compound	functional	remark	E_seg relative to the same defect in bulk NiSi (negative = bound) [eV]
diffusion of the pair of substitutional S and a vacancy on Si sites along the (110) twin boundary in MnP-type NiSi	r²SCAN	not checked against measurements	-0.91